{"compound": "Ag2AlGaSTe3", "space_group": "P1", "method": "HSE06 hybrid DFT", "theoretical smallest valence-to-conduction band gap at the same k-point [eV]": 1.749, "hole conductivity effective mass (directional harmonic mean) [m₀]": 0.301}
{"compound": "hexagonal BaMgNH", "space_group": "P63mc, hexagonal", "method": "HSE06 hybrid DFT", "theoretical smallest valence-to-conduction band gap at the same k-point [eV]": 3.040, "median optical transition energy E_med [eV]": 5.996}
{"compound": "rhombohedral GeBr3", "space_group": "R-3, rhombohedral", "method": "HSE06+D3", "theoretical smallest valence-to-conduction band gap at the same k-point [eV]": 3.932}
{"compound": "orthorhombic Cl", "space_group": "Cmce, orthorhombic", "method": "DFT-LDA", "remark": "doubtful: it relaxed to a cell whose proportions differ from the given one's by over 8%", "theoretical smallest valence-to-conduction band gap at the same k-point [eV]": 1.951}